We ran DFT-r2SCAN on La2Au2CuPt3 [Cm] and found that its mean interatomic distance between copper and its 5 nearest neighbouring atoms is 2.606 Å and its mean interatomic distance between platinum and its 5 nearest neighbouring atoms is 2.775 Å.